Simulation summary

1. ZrCo3B2 (R-3m), Ta substituting for Zr (site 1 of 2), 1 in 6: GGA-PBEsol density of states within about 0.4 eV of the Fermi level 0.553 states/eV per atom
2. VB3 (C2/m, monoclinic): HSEsol density of states within about 0.4 eV of the Fermi level 0.138 states/eV per atom
3. Mg3Ir2ZnSi2 (P3m1, trigonal): r2SCAN+SOC density of states within about 0.4 eV of the Fermi level 0.220 states/eV per atom
4. HfTa5C5 (C2/m, monoclinic), neutral B interstitial defect (B_i), 33-atom supercell: optB88-vdW density of states within about 0.4 eV of the Fermi level 0.301 states/eV per atom
5. Mn5Si3-type Y5Si3, As at the Si position (AsSi), on 1 of 12 sublattice sites: GGA-PBEsol density of states within about 0.4 eV of the Fermi level 0.692 states/eV per atom
6. HfMn4Ga (F-43m, cubic): GGA-PBEsol density of states within about 0.4 eV of the Fermi level 1.268 states/eV per atom, spin polarisation near the Fermi level 15.09 %, largest spin moment on one atom 0.288 μB
7. Nb3C (Pmmn, orthorhombic): r²SCAN density of states within about 0.4 eV of the Fermi level 0.508 states/eV per atom
8. TiAgAl3 (P3m1): GGA-PBEsol density of states within about 0.4 eV of the Fermi level 0.613 states/eV per atom